Computed values

According to a collision-limit estimate on ωB97M-V//PBE0-D3(BJ), the gas-phase reaction P(NiPr2)3 → P(NiPr2)2 + NiPr2 (remark: not checked against measurements) has an upper-bound log10 k(p→∞) at 200 °C, with k in s⁻¹ of -5.5, an upper-bound log10 k(p→∞) at 300 °C, with k in s⁻¹ of -0.7 and an upper-bound log10 k(p→∞) at 400 °C, with k in s⁻¹ of 2.7.
According to DFT-PBEsol, an interstitial H atom in a stack of amorphous HfO2 between two W(110) electrodes, with 6.2 excess O atoms per nm² (at a depth of 3.8 Å into the electrode from interface 1, 8.8×10¹³ cm⁻²) (remark: one site in one model; only its sign was checked against measurements) has an electron barrier shift (positive for an increase in effective work function) of 0.00 eV.
At the ωB97M-V//ωB97X-D3(BJ) level, the gas-phase dissociation i-C3F7I⁺ → i-C3F7 + I⁺ (parent molecule: heptafluoro-2-iodopropane) (remark: not checked against measurements) shows a 0 K dissociation energy of 2.22 eV.
According to r²SCAN ΔSCF on r²SCAN+rVV10 geometries, a C atom (bonded to H and 2 O) of intact adsorbed HCOOH on dried a-SiO2 with strained, exposed Si atoms and 1.4 free OH groups per nm² (coverage = 0.69/nm2) (remark: not checked against measurements; one small patch, and a learned potential made the glass; the surface is metastable, as it has a lower form; at best metastable, as a reacted form is lower; less sure, as electrons probably drifted into a level that the hole pulls down) has an E_B(C 1s) − E_B(C 1s of gaseous HCOOH, site bonded to H and 2 O) of 0.84 eV and a final-state (screening) part of the C 1s shift (relative to C bonded to H and 2 O in gaseous HCOOH) of -2.08 eV.
According to ωB97M-V//ωB97X-D3(BJ), the reactant complex of the gas-phase abstraction CuCl + CH3 → Cu + CH3Cl (S = 1/2) (remark: not checked against measurements) has a H_rel (298 K, separated reactants as zero) of -111.8 kJ/mol.
At the transition-state theory on rev-vdW-DF2//r²SCAN+rVV10 level, WF6 adsorbed on a full inhibitor layer of butanethiol (bound by BuSH → C4H9S* + ½ H2; 5.6 per nm²), less one molecule per cell, on clean TiN(100) (1.78 nm² slab cell, gas phase at 10 Pa) (remark: not checked against measurements; it binds more strongly between the inhibitors; the reference layer relaxed to a lower form; with estimated vibrations) shows a log10(θ) at adsorption-desorption equilibrium for the intact molecule, 400 °C, reactions ignored of -8.9.
According to r²SCAN-D4//ωB97X-D3(BJ), gas-phase RuHF3 fragmenting into RuF3 and atomic hydrogen (remark: not checked against measurements; a ground state's spin is unsure) has a BDE at 0 K of 2.29 eV.
At the PBEsol (partly with r²SCAN force constants) + T-matrix and Boltzmann transport level, interstitial N in C in Fd-3m (charge +1, no free-carrier scattering, 1e20 defects/cm³) (remark: the same calculation in r2SCAN missed its lab check on dopants that give free carriers; from a small supercell, whose images affect the defect strongly; the force constants are rough) shows a lattice contribution to the thermal conductivity at 200 K of 1260 W m-1 K-1, a lattice contribution to the thermal conductivity at 400 K of 530 W m-1 K-1 and a lattice contribution to the thermal conductivity at 600 K of 434 W m-1 K-1.